First-principles data

| Formula | Symmetry | Case | Theory | Work function [eV] |
|---|---|---|---|---|
| Hf2NiP | #11 | (10-1)-oriented surface, top layer 2 Hf, then NiP | r²SCAN | 3.13 |
| Ti2GeN | #194 | (10-11)-oriented surface, top layer Ge, then Ti and N | r²SCAN | 3.72 |